First-principles data

Si2CO6 (space group C2)
functional: GLLB-SC
hole conductivity effective mass (directional harmonic mean): 3.217 m₀